DFT results

Compound  Functional  Lowest optical phonon at the zone centre (negative if imaginary) [cm⁻¹]
hexagonal close-packed Ir  MACE-MPA-0 (machine-learned potential)  99.86